First-principles data

At the hybrid DFT (HSE06) level, In₂AlAsTe₃ (space group No. 6) shows a computed energy gap of 0.8 eV.
At the DFT (r2SCAN) level, BaPdBi₂ (space group No. 63) shows a computed energy gap of 0.0 eV.
According to DFT (r2SCAN), Li2Se (space group Pnma) has a computed energy gap of 3.9 eV.
At the optB86b-vdW level, LuBr3 (space group R-3) shows a computed energy gap of 3.9 eV.
At the hybrid DFT (HSE06) level, VReO6 (space group C2) shows a computed energy gap of 3.3 eV.
According to GW (G₀W₀@r²SCAN), LiSi₆As₃ (space group No. 9) (start: r²SCAN) has a computed energy gap of 1.2 eV.
At the hybrid DFT (HSE06) level, SrGeSe₂ (space group No. 9) shows a computed energy gap of 2.1 eV.
At the DFT (r2SCAN) level, Y4PdGa12 (space group Im-3m) shows a computed energy gap of 0.0 eV.